Calculated properties

[PBE0-D3(BJ)/SMD//B3LYP-D4 with 12 explicit outer waters] reaction [Cr(C3H2O4)(H2O)4]⁺(aq) ⇌ [Cr(C3H2O4)(OH)(H2O)3](aq) + H⁺(aq), ligand, in any protonation state: malonate (remark: the same calculation in ωB97M-V/SMD missed its lab check; the method's mean absolute error on like measurements is 2.2 log units): acid dissociation constant (pKa) at 25 °C = 6.6
[ωB97M-V/SMD//B3LYP-D4 with 12 explicit outer waters plus a DLPNO-CCSD(T) correction found without them] reaction [Co(C3H2O4)(H2O)4]⁺(aq) ⇌ [Co(C3H2O4)(OH)(H2O)3](aq) + H⁺(aq), ligand, in any protonation state: malonate (remark: the same calculation in ωB97M-V/SMD missed its lab check; the method's mean absolute error on like measurements is 1.9 log units; a structure keeps a stray imaginary mode): acid dissociation constant (pKa) at 25 °C = 5.9
[ωB97M-V/SMD//B3LYP-D4 with no outer waters and a literature proton hydration energy] aqueous equilibrium [As(C6H4O2)(OH)4]⁻ ⇌ [AsO3(C6H5O2)]²⁻ + H2O + H⁺, ligand, in any protonation state: catecholate (remark: this method missed its lab check; the method's mean absolute error on like measurements is 4.1 log units): acid dissociation constant (pKa) at 25 °C = 11.7, standard reaction free energy ΔG° at 25 °C = 66.6 kJ mol⁻¹
[ωB97M-V/SMD//B3LYP-D4 with 12 explicit outer waters plus a DLPNO-CCSD(T) correction found without them] the aqueous equilibrium [Ru(HSO4)(H2O)5]⁺ ⇌ [Ru(SO4)(H2O)5] + H⁺, ligand, in any protonation state: sulfate (remark: the same calculation in ωB97M-V/SMD missed its lab check; the method's mean absolute error on like measurements is 1.9 log units): acid dissociation constant (pKa) at 25 °C = 0.0
[PBE0-D3(BJ)/SMD//B3LYP-D4 with no outer waters and a literature proton hydration energy] the aqueous equilibrium [Cu(C10H13N2O8)]⁻ ⇌ [Cu(C10H12N2O8)]²⁻ + H⁺, ligand, in any protonation state: ethylenediaminetetraacetate (remark: the same calculation in ωB97M-V/SMD missed its lab check; the method's mean absolute error on like measurements is 4.1 log units): acid dissociation constant (pKa) at 25 °C = 5.2
[ωB97M-V/SMD//B3LYP-D4 with no outer waters and a literature proton hydration energy] reaction [Co(C2O4)(H2O)4]⁺(aq) ⇌ [Co(C2O4)(OH)(H2O)3](aq) + H⁺(aq), ligand, in any protonation state: oxalate (remark: this method missed its lab check; the method's mean absolute error on like measurements is 4.1 log units): acid dissociation constant (pKa) at 25 °C = -1.8, standard reaction free energy ΔG° at 25 °C = -10.0 kJ mol⁻¹
[ωB97M-V/SMD//B3LYP-D4 with 12 explicit outer waters] [Au(CH2N5)(H2O)] = [Au(CH2N5)(OH)]⁻ + H⁺ in aqueous solution, ligand, in any protonation state: 5-aminotetrazolate (remark: this method missed its lab check; the method's mean absolute error on like measurements is 1.6 log units): acid dissociation constant (pKa) at 25 °C = 6.5, standard reaction free energy ΔG° at 25 °C = 36.9 kJ mol⁻¹
[ωB97M-V/SMD//B3LYP-D4 with 12 explicit outer waters] [Cr(NO3)(H2O)5]²⁺(aq) ⇌ [Cr(NO3)(OH)(H2O)4]⁺(aq) + H⁺(aq), ligand, in any protonation state: nitrate (remark: this method missed its lab check; the method's mean absolute error on like measurements is 1.6 log units): acid dissociation constant (pKa) at 25 °C = 0.7, standard reaction free energy ΔG° at 25 °C = 4.3 kJ mol⁻¹